{"formula": "HfTa2C3", "sg": "Immm", "xc": "r2SCAN, for the best-conducting or the mean polarisation", "remark": "above a zero of ε1 at 2.27 eV that is too damped to count", "energy of the lowest plasmon for the best-conducting or the mean polarisation [eV]": 22.97}
{"formula": "orthorhombic LuGe2", "sg": "Cmcm", "xc": "r2SCAN, for the best-conducting or the mean polarisation", "remark": "above a zero of ε1 at 2.95 eV that is too damped to count", "energy of the lowest plasmon for the best-conducting or the mean polarisation [eV]": 16.31}